| compound | space group | case | functional | remark | substitution energy [eV] |
|---|---|---|---|---|---|
| I6 Na2 Tc1 | R-3 | Se_I defect, site fraction 1/24 | optB88-vdW | doubtful: it includes the strain energy of another functional's geometry | 0.83 |
| Nb10 Si7 | P-31m | Ga_Si defect (6-fold site), site fraction 1/14 | PET-MAD-S 1.6 (machine-learned potential) | - | 0.68 |
| Ag9 Cu3 Sn4 | Pm | Sb_Sn defect (site 4 of 4), site fraction 1/8 | PET-OMAD-S (machine-learned potential) | - | 0.29 |
| La2Zr2O7 pyrochlore | - | Ge_O defect (next to 4 La), site fraction 1/28 | PBEsol | - | 10.94 |
| Ge11 Sn1 | Pm | Al_Ge defect (site 1 of 11), site fraction 1/44 | r2SCAN | - | 0.08 |
| La1 Pd1 Si1 | P6_3/mmc | As_Si defect, site fraction 1/8 | PET-OMAD-S (machine-learned potential) | - | -1.19 |
| Ge1 Ni2 | P6_3/mmc | Bi_Ge defect, site fraction 1/12 | LDA | doubtful: it includes the strain energy of another functional's geometry | 2.29 |
| Al1 Cu4 La2 Sn3 | C222 | In_Sn defect (4-fold site), site fraction 1/9 | r2SCAN | - | 0.19 |
| Co1 Ni1 Si1 | Pnma | Mg_Co defect, site fraction 1/8 | LDA | doubtful: it includes the strain energy of another functional's geometry | 0.75 |
| Ag1 S1 Se1 Y1 | P2_1 | P_Se defect, site fraction 1/8 | r2SCAN-L | doubtful: it includes the strain energy of another functional's geometry | 2.11 |
| Al1 Ge1 Ta6 | Pm-3 | As_Ge defect, site fraction 1/4 | MACE-MPA-0 (machine-learned potential) | - | 0.05 |
| Sb2Se2Te | R3m | S substituting for Te, 1 in 7 | HSE06+D3(BJ) | - | -0.14 |
| Nb6WIr | Amm2 | Ti substituting for Nb (site 1 of 4), 1 in 24 | OFR2 | doubtful: it includes the strain energy of another functional's geometry | 0.15 |
| Ag1 Sn3 Zr5 | P6_3/mcm | Al_Ag defect, site fraction 1/4 | r2SCAN | - | -0.99 |
| Ba1 O6 V2 | C222 | P_O defect (site 1 of 5), site fraction 1/18 | HSE06 | doubtful: it includes the strain energy of another functional's geometry | 6.01 |
| Hf2 N4 Ti1 Zr1 | P4mm | S_N defect (next to 1 Hf, 1 Ti and 4 Zr), site fraction 1/16 | r2SCAN | - | 3.22 |